Computed values

| formula | symmetry | theory | remark | result |
|---|---|---|---|---|
| wolframite-type O4ScTa | P2/c, no. 13 | HSE06+BSE | - | lowest direct exciton binding energy 0.689 eV; energy of the first bright exciton 5.216 eV; refractive index n at 589 nm with electron-hole interaction 2.277 |
| La2Ir3CuAl4 | P-4m2 | LDA | doubtful: it includes the strain energy of another functional's geometry | enthalpy of formation -0.7 eV/atom |